Computed values

We ran DFT-PBEsol on Li<sub>4</sub>C<sub>2</sub>S<sub>5</sub>O in P1, No. 1 (remark: doubtful) and found that its average electron effective mass is 2.73 m₀. We ran SevenNet-l3i5 (machine-learned potential) on ordered Al<sub>0.25</sub>In<sub>0.75</sub>P<sub>0.5</sub>As<sub>0.5</sub> in Fmm2, No. 42 and found that its highest Gamma-point phonon wavenumber of the calculated cell is 393.3 cm^-1 and its mixing energy relative to In<sub>2</sub>PAs and Al<sub>2</sub>PAs in the P-4m2 structure is -6.755 meV atom⁻¹. When a neutral Mo vacancy (next to 8 Al and 2 Ni) in Mo2CuNiAl8 in P4/mmm (24-atom cell) is calculated with DFT-PBEsol, the average displacement of first-nearest-neighbor atoms away from the defect site is -0.051 Å and the largest atomic shift in the host crystal is 0.056 Å. We ran DFT (LDA) on the MgAl (11-20) surface in R-3m, No. 166 (9.1 Å thin film) (remark: doubtful: it includes the strain energy of another functional's geometry) and found that its γ<sub>surf</sub> is 0.84 J/m².